Calculated properties

a near-interface germanium interstitial in HfO2/SiO2/strained Si0.75Ge0.25(001) (lattice-matched in plane to Si) (7.0 Å into the Si0.75Ge0.25 from interface 4, the lower (001) face of Si0.75Ge0.25 against SiO2, bonded to 2 Ge + 4 Si at charge +2, bonded to 3 Si at charge -2) was studied in HSE06 (remark: one site in one model), where its M_tot (spin) for charge state -1 equals 1 μ_B, its length of the shortest bond formed by the Ge atom, with Si, charge state -1 equals 2.329 Å, its IAO charge on the germanium atom (q = -1) equals -0.23 e and its peak single-atom spin from Hirshfeld population analysis, on Ge, in the -1 charge state equals 0.20 μ_B.

O on P's site next to interstitial H in zinc-blende InP (F-43m) (charge +2, Cs symmetry, local vibrational mode: the 2nd highest of 5, a bend or wag of H across its bond to O) was studied in r2SCAN (remark: the structure may be metastable in r2SCAN), where its harm. freq. equals 921 1/cm, its harmonic mode frequency ω (64-site supercell, Brillouin zone sampled at one point) equals 934 1/cm, its harmonic frequency with the defect's H replaced by D equals 664 1/cm and its harmonic vibrational frequency with ¹⁸O substituted for ¹⁶O at the defect O atom equals 920 1/cm.

Within r2SCAN, a Ga atom (bonded to 4 O; 3.66 Å from the defect) at an O vacancy (charge 0; the missing O was bonded to 2 Ga and 1 Zn; nearest metals Ga at 1.4 Å, Ga at 1.5 Å, Zn at 2.1 Å, Zn at 3.1 Å and Ga at 3.1 Å) in amorphous Ga-Zn mixed oxide with a molar Ga-to-Zn ratio of 2:1 (remark: not checked against measurements; a learned potential made the glass; with the core hole its sign may differ) is found to have an initial-state Ga 1s core-level shift (CLS) from the mean Ga binding energy in the defect-free film of 0.17 eV and an initial-state ΔBE(Ga 1s) vs. the same atom without the defect of -0.04 eV.

Within r2SCAN, the point defect Pt_Si in zircon (ZrSiO4) (remark: the spin is unsure) is found to have an on-site magnetic moment of Pt in the +1 charge state, integrated over the PAW sphere of 0.45 μ_B, an on-site magnetic moment of Pt in the -1 charge state, integrated over the PAW sphere of 0.54 μ_B and an on-site magnetic moment of Pt in the -3 charge state, integrated over the PAW sphere of 0.56 μ_B.

an As dangling bond (backed by two Ga and one As) near the interface of Al2O3 on As-terminated GaAs(001) (1.2 Å into the GaAs from interface 1, the upper As-terminated (001) face of GaAs against Al2O3, total charge 0, reaction: among the atoms of As• + HCl, a step that breaks Cl-H and forms As-H) was studied in LC-ωPBE (remark: one path at one site in one model; a more direct path may be much lower; not checked against measurements), where its activation energy of the forward reaction equals 0.09 eV and its barrier height for the reverse reaction equals 2.26 eV.

Within DD-r²SCAN, Al on In's site next to Mo on In's site in bixbyite In2O3 (Ia-3) (in its lowest form at each charge) (remark: not checked against measurements) is found to have a relaxation volume for q = +2, E_F at the VBM of -11.7 Å3 and a relaxation volume for q = +2, E_F at the CBM of -0.3 Å3.

Within r²SCAN ΔSCF on r²SCAN+rVV10 geometries, a Cl atom (bonded to Si, and to 3 Ta of the surface) of intact adsorbed SiMe3Cl on uncovered (110) face of tantalum (surface concentration Γ = 0.81 nm⁻²) (remark: its lab check passed, but had no case like this; at best metastable, as a reacted form is lower) is found to have a Cl 2p3/2 BE (vs. E_F, one-point calibration to experiment) of 200.96 eV.

Within r²SCAN+rVV10, a top Ga atom (originally bonded to 3 F and 2 O) carrying 1 CF3COO (the surface has 1 F fewer) on fluorinated beta-Ga2O3(010), 11.6 F/nm² (cell area 1.37 nm²) (remark: the surface is metastable, as it has a lower form) is found to have an atoms-in-molecules (AIM) Bader charge of Ga of 2.12 e, a total Bader charge of the ligands of -0.65 e, an outward displacement of the Ga atom of 0.16 Å, a shortest bond distance from the Ga atom to the surface of 1.91 Å and a number of unbroken bonds between the Ga atom and the surface of 5.

Within RPBE//rev-vdW-DF2, CN* → C* + N* on Si/Ti-terminated Ti5Si3(0001) (remark: not checked against measurements; the program warned about an electronic state; an adsorbed atom has sunk below the surface) is found to have a reaction energy with each species adsorbed separately of -4.55 eV.

Within r2SCAN, an In atom (bonded to 6 O; 3.95 Å from the defect) at interstitial H (charge +1; as a hydroxyl; nearest metals Zn at 2.3 Å, Zn at 2.4 Å, In at 2.5 Å, Zn at 2.5 Å and Zn at 2.6 Å) in amorphous In-Zn oxide (In:Zn = 1:2) (remark: not checked against measurements; a learned potential made the glass; without the cell's charged background, about 0.2 eV higher per unit of positive charge; with the core hole its sign may differ) is found to have an initial-state In 1s core-level shift (CLS) from the mean In binding energy in the defect-free film of 0.03 eV and an initial-state ΔBE(In 1s) vs. the same atom without the defect of 0.07 eV.

A freestanding 1.28 nm thick membrane with (0001) surface orientation, made of WC (P-6m2, no. 187) (9 atomic layers, W-terminated on both sides, ordered H adlayer of 6.8 atoms/nm² on the top surface, T = 300 K, transport along [11-20], projected onto atomic spheres) was studied in r2SCAN, where its relative contribution of adsorbed hydrogen to the ballistic conductance equals 0.5 %, its layer-resolved ballistic conductance fraction (layer 1 from the top, W plane) equals 32.8 %, its layer-resolved ballistic conductance fraction (layer 2 from the top, C plane) equals 1.9 %, its layer-resolved ballistic conductance fraction (layer 3 from the top, W plane) equals 13.5 %, its layer-resolved ballistic conductance fraction (layer 4 from the top, C plane) equals 0.5 % and its layer-resolved ballistic conductance fraction (layer 5 from the top, W plane) equals 11.4 %.

Within HSE06 on r²SCAN geometries, an O atom (bonded to 1 In and 3 Zn at 1.99 to 2.18 Å) in amorphous In-Zn mixed oxide with a molar In-to-Zn ratio of 1:1 (defect-free, melt-quenched sample 6) (remark: such values missed their lab check; a learned potential made the glass) is found to have a ¹⁷O NMR quadrupolar coupling parameter C_Q of 3.52 MHz.

Within ωB97M-V/SMD//B3LYP-D4, the intermediate in the aqueous cleavage of the Si-O bond of Si-OH at a corner of the cube Si8O12, whose other corners bear H (a cluster model of SiO2) by water (helped by H3PO4) (3 further explicit waters, etchant at 1 mol/L, associative path; at this point: adduct) (remark: a structure keeps a stray imaginary mode) is found to have a bond order (Wiberg) of the Si–O linkage to the departing fragment of 0.37, a charge of the central Si in Knizia's intrinsic atomic orbital scheme of 1.88 e and an intrinsic atomic orbital (IAO) charge of the departing oxygen of -0.71 e.

Within LAK on r²SCAN geometries, an In atom (bonded to 5 O; 3.42 Å from the defect) at two interstitial H from a split H2 (charge 0; as one H on metal and a hydroxyl; the metals nearest to either H are Zn at 1.7 Å, Zn at 2.0 Å, In at 2.5 Å, In at 2.6 Å and In at 2.6 Å) in amorphous phase of In-Ga-Zn-O with 5:1:3 cation stoichiometry (remark: such values missed their lab check, which had only other elements; a learned potential made the glass) is found to have a QCC C_Q for In-115 of -332 MHz.

Within HSE06 on r²SCAN+rVV10 geometries, P21/c Hf0.5Zr0.5O2 with 6.25% of the cations replaced by K, charge-balanced by O vacancies at 4.69% site concentration (relaxed lattice parameters and positions (zero stress), one Hf15Zr15K2O61 SQS, no configurational averaging) (remark: not checked against measurements) is found to have a calculated band-gap energy (counting any defect levels) of 5.18 eV.

polar orthorhombic (Pca21) HfO2 with Mg on 6.25% of the cation sites and compensating vacancies on 3.12% of the O sites ((111) film at 0% biaxial strain, one quasi-random Hf30Mg2O62 cell, lowest unconstrained path found for polarization reversal in 32 formula units) was studied in LDA (remark: not checked against measurements), where its ΔE_sw (switching barrier) equals 33.8 meV per formula unit.